Simulation summary

compound & space group & theory & remark & energy of mixing from ZrPtSi2 and ZrPtGe2 in the Pmma structure [meV/atom] \\
\hline
Zr2Pt2SiGe3 & Pmm2 & DFT (PBE) & doubtful: it includes the strain energy of another functional's geometry & 4.459 \\